According to SevenNet-0 (machine-learned potential), NaLiCuW2O8 (P1) has a K0 of 68 GPa. At the DFT (PBEsol) level, Nb5W3C8 (I4/mmm) shows a volume per atom of 10.7 Å3/atom. According to DFT (PBEsol), Tl3Br2I (P-6m2) has a K0 of 20 GPa. At the DFT (PBE) level, P substituting for C (site 2 of 2) in HfC (P63mc) (1 in 16) shows an a-axis length of 3.713 Å, a c-axis length of 10.85 Å, an average distance from the dopant site to its 4 nearest neighbors of 2.468 Å and a per-atom volume change ΔV/V0 of 2.574 %.